DFT results

1. CaNi2Ge2 (space group I4/mmm), r2SCAN lattice parameters and atomic positions: DFT-PBEsol (ρ₀λ)_a, constant mean free path 9.05 ×10⁻¹⁶ Ω m², c-axis ρ₀λ figure of merit in the constant-mean-free-path approximation 11.3 ×10⁻¹⁶ Ω m², ratio λ/⟨σ⟩ of mean free path to direction-averaged conductivity (constant λ) 9.70 ×10⁻¹⁶ Ω m²
2. YZn3 (space group Pnma), relaxed using the r2SCAN functional, b the shortest axis and c the longest: DFT-HSE06 (ρ₀λ)_a, constant mean free path 16.8 ×10⁻¹⁶ Ω m², ρλ along the b axis at constant λ 14.3 ×10⁻¹⁶ Ω m², c-axis ρ₀λ figure of merit in the constant-mean-free-path approximation 24.7 ×10⁻¹⁶ Ω m², ratio λ/⟨σ⟩ of mean free path to direction-averaged conductivity (constant λ) 17.7 ×10⁻¹⁶ Ω m²
3. fluorite-type AuGa2: RPBE (remark: not checked against measurements) ρ₀λ product (constant mean free path approximation) 10.5 ×10⁻¹⁶ Ω m²
4. CaCu2Ge2 (space group I4/mmm): DFT-PBEsol (remark: not checked against measurements) (ρ₀λ)_a, constant mean free path 14.5 ×10⁻¹⁶ Ω m², c-axis ρ₀λ figure of merit in the constant-mean-free-path approximation 9.25 ×10⁻¹⁶ Ω m², direction-averaged ρ₀λ product (constant mean free path approximation) 12.2 ×10⁻¹⁶ Ω m²
5. YPt2In (space group P6_3/mmc), r2SCAN lattice parameters and atomic positions: r²SCAN + spin-orbit coupling (ρ₀λ)_a, constant mean free path 12.9 ×10⁻¹⁶ Ω m², c-axis ρ₀λ figure of merit in the constant-mean-free-path approximation 19.4 ×10⁻¹⁶ Ω m², ratio λ/⟨σ⟩ of mean free path to direction-averaged conductivity (constant λ) 14.6 ×10⁻¹⁶ Ω m²
6. D022 niobium trialuminide (space group I4/mmm), r2SCAN lattice parameters and atomic positions: r²SCAN + spin-orbit coupling (ρ₀λ)_a, constant mean free path 90.0 ×10⁻¹⁶ Ω m², c-axis ρ₀λ figure of merit in the constant-mean-free-path approximation 70.0 ×10⁻¹⁶ Ω m², ratio λ/⟨σ⟩ of mean free path to direction-averaged conductivity (constant λ) 82.2 ×10⁻¹⁶ Ω m²
7. LaPd2As2 (space group I4/mmm), r2SCAN structure: DFT-HSE06 (ρ₀λ)_a, constant mean free path 22.1 ×10⁻¹⁶ Ω m², c-axis ρ₀λ figure of merit in the constant-mean-free-path approximation 15.6 ×10⁻¹⁶ Ω m², ratio λ/⟨σ⟩ of mean free path to direction-averaged conductivity (constant λ) 19.4 ×10⁻¹⁶ Ω m²
8. ScAu4 (space group I4/m), r2SCAN lattice parameters and atomic positions: LAK (ρ₀λ)_a, constant mean free path 16.4 ×10⁻¹⁶ Ω m², c-axis ρ₀λ figure of merit in the constant-mean-free-path approximation 16.7 ×10⁻¹⁶ Ω m², ratio λ/⟨σ⟩ of mean free path to direction-averaged conductivity (constant λ) 16.5 ×10⁻¹⁶ Ω m²
9. molybdenum: r²SCAN + spin-orbit coupling (remark: not checked against measurements) ρ₀λ product (constant mean free path approximation) 6.31 ×10⁻¹⁶ Ω m²
10. Mo3CoB3 (space group Cmcm), r²SCAN geometry, a < b < c setting: DFT-PBEsol (ρ₀λ)_a, constant mean free path 14.5 ×10⁻¹⁶ Ω m², ρλ along the b axis at constant λ 21.3 ×10⁻¹⁶ Ω m², c-axis ρ₀λ figure of merit in the constant-mean-free-path approximation 12.7 ×10⁻¹⁶ Ω m², ratio λ/⟨σ⟩ of mean free path to direction-averaged conductivity (constant λ) 15.4 ×10⁻¹⁶ Ω m²
11. Hf2GaSb3 (space group P-4m2), r2SCAN lattice parameters and atomic positions: DFT-PBEsol (ρ₀λ)_a, constant mean free path 15.1 ×10⁻¹⁶ Ω m², c-axis ρ₀λ figure of merit in the constant-mean-free-path approximation 67.1 ×10⁻¹⁶ Ω m², ratio λ/⟨σ⟩ of mean free path to direction-averaged conductivity (constant λ) 20.4 ×10⁻¹⁶ Ω m²
12. Y2CH2 (space group P-3m1), r2SCAN lattice parameters and atomic positions: LAK (remark: its Fermi surface is small, so slight doping could change this greatly) (ρ₀λ)_a, constant mean free path 326 ×10⁻¹⁶ Ω m², c-axis ρ₀λ figure of merit in the constant-mean-free-path approximation 239 ×10⁻¹⁶ Ω m², ratio λ/⟨σ⟩ of mean free path to direction-averaged conductivity (constant λ) 291 ×10⁻¹⁶ Ω m²
13. PdTeI (space group P4_2/mmc), r2SCAN lattice parameters and atomic positions: r²SCAN + spin-orbit coupling (remark: without dispersion, so weakly bound layers or chains may lie too far apart) (ρ₀λ)_a, constant mean free path 231 ×10⁻¹⁶ Ω m², c-axis ρ₀λ figure of merit in the constant-mean-free-path approximation 10.2 ×10⁻¹⁶ Ω m², ratio λ/⟨σ⟩ of mean free path to direction-averaged conductivity (constant λ) 28.1 ×10⁻¹⁶ Ω m²
14. Y2CoGa8 (space group P4/mmm), r2SCAN structure: DFT-HSE06 (ρ₀λ)_a, constant mean free path 11.4 ×10⁻¹⁶ Ω m², c-axis ρ₀λ figure of merit in the constant-mean-free-path approximation 30.0 ×10⁻¹⁶ Ω m², ratio λ/⟨σ⟩ of mean free path to direction-averaged conductivity (constant λ) 14.3 ×10⁻¹⁶ Ω m²
15. CsGa7 (space group R-3m), r2SCAN lattice parameters and atomic positions: DFT-PBEsol (ρ₀λ)_a, constant mean free path 32.5 ×10⁻¹⁶ Ω m², c-axis ρ₀λ figure of merit in the constant-mean-free-path approximation 157 ×10⁻¹⁶ Ω m², ratio λ/⟨σ⟩ of mean free path to direction-averaged conductivity (constant λ) 44.2 ×10⁻¹⁶ Ω m²
16. LaAu2Si2 (space group I4/mmm), r2SCAN lattice parameters and atomic positions: DFT-r2SCAN (ρ₀λ)_a, constant mean free path 18.0 ×10⁻¹⁶ Ω m², c-axis ρ₀λ figure of merit in the constant-mean-free-path approximation 15.8 ×10⁻¹⁶ Ω m², ratio λ/⟨σ⟩ of mean free path to direction-averaged conductivity (constant λ) 17.2 ×10⁻¹⁶ Ω m²
17. LaIr2B2C (space group I4/mmm), r2SCAN lattice parameters and atomic positions: DFT-r2SCAN (ρ₀λ)_a, constant mean free path 11.2 ×10⁻¹⁶ Ω m², c-axis ρ₀λ figure of merit in the constant-mean-free-path approximation 17.7 ×10⁻¹⁶ Ω m², ratio λ/⟨σ⟩ of mean free path to direction-averaged conductivity (constant λ) 12.8 ×10⁻¹⁶ Ω m²
18. B2 AuZn, r2SCAN lattice parameters and atomic positions: DFT-PBEsol (remark: the lattice has imaginary phonons at 295 K in one or more functionals) ρ₀λ product (constant mean free path approximation) 8.23 ×10⁻¹⁶ Ω m²
19. C40 niobium disilicide: DFT-PBEsol (remark: not checked against measurements) (ρ₀λ)_a, constant mean free path 19.8 ×10⁻¹⁶ Ω m², c-axis ρ₀λ figure of merit in the constant-mean-free-path approximation 18.9 ×10⁻¹⁶ Ω m², direction-averaged ρ₀λ product (constant mean free path approximation) 19.5 ×10⁻¹⁶ Ω m²
20. Sr2Au6Ga3 (space group R-3c), r2SCAN structure: DFT-HSE06 (ρ₀λ)_a, constant mean free path 25.8 ×10⁻¹⁶ Ω m², c-axis ρ₀λ figure of merit in the constant-mean-free-path approximation 33.2 ×10⁻¹⁶ Ω m², ratio λ/⟨σ⟩ of mean free path to direction-averaged conductivity (constant λ) 27.9 ×10⁻¹⁶ Ω m²
21. BaSn5 (space group P6/mmm), r2SCAN lattice parameters and atomic positions: r²SCAN + spin-orbit coupling (ρ₀λ)_a, constant mean free path 10.2 ×10⁻¹⁶ Ω m², c-axis ρ₀λ figure of merit in the constant-mean-free-path approximation 47.9 ×10⁻¹⁶ Ω m², ratio λ/⟨σ⟩ of mean free path to direction-averaged conductivity (constant λ) 13.9 ×10⁻¹⁶ Ω m²
22. CaAuIn2 (space group Cmcm), r2SCAN structure, axes a < c < b: r²SCAN + spin-orbit coupling (ρ₀λ)_a, constant mean free path 17.3 ×10⁻¹⁶ Ω m², ρλ along the b axis at constant λ 24.4 ×10⁻¹⁶ Ω m², c-axis ρ₀λ figure of merit in the constant-mean-free-path approximation 23.0 ×10⁻¹⁶ Ω m², ratio λ/⟨σ⟩ of mean free path to direction-averaged conductivity (constant λ) 21.1 ×10⁻¹⁶ Ω m²
23. Pd3In (space group Pm-3m): DFT-r2SCAN (remark: not checked against measurements) ρ₀λ product (constant mean free path approximation) 9.95 ×10⁻¹⁶ Ω m²
24. rock-salt lanthanum bismuthide, r2SCAN lattice parameters and atomic positions: DFT-PBEsol (remark: without dispersion, so weakly bound layers or chains may lie too far apart) ρ₀λ product (constant mean free path approximation) 115 ×10⁻¹⁶ Ω m²
25. Ni3Sn (space group Pmmn), a < b setting: DFT-HSE06 (remark: not checked against measurements; this method has a lower state, which isn't used) (ρ₀λ)_a, constant mean free path 8.63 ×10⁻¹⁶ Ω m², ρλ along the b axis at constant λ 12.7 ×10⁻¹⁶ Ω m², c-axis ρ₀λ figure of merit in the constant-mean-free-path approximation 9.33 ×10⁻¹⁶ Ω m², direction-averaged ρ₀λ product (constant mean free path approximation) 9.95 ×10⁻¹⁶ Ω m²
26. Mg5Tl2 (space group Ibam), r2SCAN-relaxed structure, c < a < b: DFT-HSE06 (ρ₀λ)_a, constant mean free path 17.1 ×10⁻¹⁶ Ω m², ρλ along the b axis at constant λ 14.8 ×10⁻¹⁶ Ω m², c-axis ρ₀λ figure of merit in the constant-mean-free-path approximation 17.3 ×10⁻¹⁶ Ω m², ratio λ/⟨σ⟩ of mean free path to direction-averaged conductivity (constant λ) 16.3 ×10⁻¹⁶ Ω m²
27. L10 PdZn (space group P4/mmm): DFT-r2SCAN (remark: not checked against measurements) (ρ₀λ)_a, constant mean free path 14.6 ×10⁻¹⁶ Ω m², c-axis ρ₀λ figure of merit in the constant-mean-free-path approximation 7.27 ×10⁻¹⁶ Ω m², direction-averaged ρ₀λ product (constant mean free path approximation) 10.9 ×10⁻¹⁶ Ω m²
28. Hf3Cu4Ge2 (space group P-62m), r2SCAN structure: DFT-HSE06 (ρ₀λ)_a, constant mean free path 28.7 ×10⁻¹⁶ Ω m², c-axis ρ₀λ figure of merit in the constant-mean-free-path approximation 29.9 ×10⁻¹⁶ Ω m², ratio λ/⟨σ⟩ of mean free path to direction-averaged conductivity (constant λ) 29.1 ×10⁻¹⁶ Ω m²
29. LaPd2Sb2 (space group P4/nmm), r2SCAN lattice parameters and atomic positions: LAK (ρ₀λ)_a, constant mean free path 18.5 ×10⁻¹⁶ Ω m², c-axis ρ₀λ figure of merit in the constant-mean-free-path approximation 30.9 ×10⁻¹⁶ Ω m², ratio λ/⟨σ⟩ of mean free path to direction-averaged conductivity (constant λ) 21.3 ×10⁻¹⁶ Ω m²
30. SnTaS2 (space group P6_3/mmc), r2SCAN lattice parameters and atomic positions: DFT-HSE06 (ρ₀λ)_a, constant mean free path 19.9 ×10⁻¹⁶ Ω m², c-axis ρ₀λ figure of merit in the constant-mean-free-path approximation 68.6 ×10⁻¹⁶ Ω m², ratio λ/⟨σ⟩ of mean free path to direction-averaged conductivity (constant λ) 26.0 ×10⁻¹⁶ Ω m²
31. LuPb3 (space group Pm-3m), r2SCAN structure: DFT-PBEsol ρ₀λ product (constant mean free path approximation) 10.0 ×10⁻¹⁶ Ω m²
32. Y5Ge3C (space group P6_3/mcm), r2SCAN lattice parameters and atomic positions: DFT-HSE06 (ρ₀λ)_a, constant mean free path 73.0 ×10⁻¹⁶ Ω m², c-axis ρ₀λ figure of merit in the constant-mean-free-path approximation 15.5 ×10⁻¹⁶ Ω m², ratio λ/⟨σ⟩ of mean free path to direction-averaged conductivity (constant λ) 32.6 ×10⁻¹⁶ Ω m²